NaLaTi₂O₆ (sodium lanthanum titanate) in #38, -2.4% biaxial strain in the (010) plane by DFT-PBE (remark: doubtful) -> hole eff. mass (directional harmonic avg.) 1.232 mₑ